First-principles data

Crystal; Space group; System; Theory; Remark; Energy difference ΔE with respect to the Cm ordered configuration [meV/atom]
Mg2Cd2ZnS5; P1; P1 order with 60% unlike pairs; mBEEF; doubtful: it includes the strain energy of another functional's geometry; -1.685